Calculations on a surface Co atom (bonded to 9 Co, and to 2 C of the adsorbate; 0.1 Å above the adsorbate-free surface's top heavy atom; one of 2 alike) beside intact adsorbed Pt(MeCp)Me3 on bare Co(0001) (coverage 1.19 per nm²) with RPBE ΔSCF on r2SCAN+rVV10 geometries (remark: its lab check passed, but had no case like this; at best metastable, as a reacted form is lower; about the mean of a spin-split line) yield a Co 2p3/2 binding energy shift relative to the substrate peak of -0.16 eV.